## palmierite-type Ba₃Nb₂O₈
G0W0 with the Bethe-Salpeter equation (from r2SCAN) results
theoretical optical energy gap from BSE on top of G0W0: 5.82 eV
G0W0-BSE energy of the first direct exciton: 5.91 eV
theoretical excitonic binding energy entering the optical bandgap: 0.89 eV

## Bi1 La2 Pt1 Sb1 (P-6m2)
r2SCAN+D4 results
D_calc: 8.72 g/cm^3
energy relative to competing phases: 151 meV atom⁻¹
DOS(EF): 0.02 per eV per atom

## Fe4 Mo1 Ta1 (P6₃mc)
DFT-r2SCAN results
net magnetization: 1.71 μB/atom

## CoRu4Rh3 (P-6m2)
DFT-r2SCAN results
net magnetization: 0.00 μB/atom

## Mg3 Mn3 Ni2 O8(100) (C222)
r2SCAN+U results
surface energy γ: 0.97 J/m2

## Pt2ScInTe5 (Pm), no spin
r2SCAN+rVV10 results
average volume per atom: 26.9 Å^3/atom

## Ga2 S5 Sr1 Zn1 (P1)
DFT-r2SCAN results
D_calc: 3.58 g/cm^3
energy relative to competing phases: 66 meV atom⁻¹
cohesive energy: 3.86 eV/atom

## Mn3 Mo1 N4 (I-42m)
a test of r2SCAN's magnetic order (no splitting calculated) results
remark: not an altermagnet
HSE06-calculated average altermagnetic (AM) splitting of opposite-spin bands: 0.000 eV

## Ir2 O7 Si1 (P2)
r2SCAN+rVV10 results
remark: the magnetic order is undecided
net magnetization: 0.05 μB/atom

## Ag1 F7 Hg1 Si1(110) (I2₁2₁2₁)
DFT-r2SCAN results
remark: may be polar
surface energy γ: 0.24 J/m2

## CuZn9O10 (P1)
r2SCAN+U+rVV10 results
rigidity modulus: 37.5 GPa
modulus of elasticity: 104 GPa

## Ir1 Li2 Se5 Te1 (P2₁)
DFT-r2SCAN results
net magnetization: 0.00 μB/atom

## CsMnIO6 (P21/m)
r2SCAN+U results
compression modulus: 101 GPa

## Ge9 Ta1 (I-4)
DFT-r2SCAN results
theoretical VBM–CBM gap: 0.00 eV

## Fe11 O16 (R-3m)
r2SCAN+U results
compression modulus: 145 GPa

## Ni₂O₃ (nickelic oxide) (Fddd)
r2SCAN+U results
D_calc: 5.68 g/cm^3
energy relative to competing phases: 139 meV atom⁻¹
experiment: Ni2O3 (phase not stated): density 4.83 g/cm³

## Cl9 Mn2 N1 Sr4 (I-42m)
r2SCAN+U+rVV10 results
rigidity modulus: 16 GPa
modulus of elasticity: 43 GPa

## Ga3 N5 W1 (Pca2₁)
DFT-r2SCAN results
theoretical min. direct gap: 0.90 eV

## Au2 Mn1 Zr1 (C2/m)
DFT-r2SCAN results
theoretical VBM–CBM gap: 0.00 eV

## Nb1 S4 (P-1)
r2SCAN+rVV10 results
average volume per atom: 21.5 Å^3/atom

## Fe2 O7 Ti2 (Cm)
r2SCAN+U results
compression modulus: 85 GPa

## Bi12 Fe1 Rh3 (R-3)
DFT (LDA) results
compression modulus: 86 GPa

## As6 Ba3 Cu2 Mg1 Mn6 Te2 (P3m1)
DFT-r2SCAN results
D_calc: 5.48 g/cm^3
energy relative to competing phases: 133 meV atom⁻¹
cohesive energy: 3.61 eV/atom

## Fe1 La2 Si4 (Amm2)
DFT-r2SCAN results
average volume per atom: 21.1 Å^3/atom

## NiAu3 (P4/nmm)
DFT-r2SCAN results
remark: the magnetic order is undecided
net magnetization: 0.16 μB/atom

## antiperovskite Mg₃PN
DFT-r2SCAN results
theoretical VBM–CBM gap: 2.20 eV

## Rb1 Te2 Ti1 (R-3m)
DFT-r2SCAN results
average volume per atom: 32.2 Å^3/atom

## Ir1 S4 Sn1 (Pm)
r2SCAN+rVV10 results
net magnetization: 0.00 μB/atom

## V2SiO4 (Fd-3m)
DFT-HSE06 results
average volume per atom: 9.9 Å^3/atom

## Al1 B1 Co1 (I4/mmm)
DFT-r2SCAN results
remark: the magnetic order is undecided
net magnetization: 0.00 μB/atom

## As6 Ga8 Pb1 Te1(311) (F-43m)
DFT-r2SCAN results
surface energy γ: 0.60 J/m2

## B1 Cu1 S2 (P6₃/m)
DFT-r2SCAN results
average volume per atom: 19.6 Å^3/atom